Simulation summary

ZnAl2O4 spinel (space group Fd-3m), element: O, hole: whole | r2SCAN, with a whole hole | O K-edge energy at the first inflection point (full core hole) 534.1 eV | O K-edge first-peak energy with a full core hole 539.12 eV | full-core-hole (FCH) O 1s photoabsorption cross section at the lowest-energy peak 1.670 Mb | O K-edge XANES main peak position with a full core hole 539.1 eV
NaCuO2 (space group C2/m), element: O, hole: whole | r2SCAN, with a whole hole | O K-edge energy at the first inflection point (full core hole) 528.5 eV | O K-edge first-peak energy with a full core hole 528.98 eV | full-core-hole (FCH) O 1s photoabsorption cross section at the lowest-energy peak 1.013 Mb | O K-edge XANES main peak position with a full core hole 529.0 eV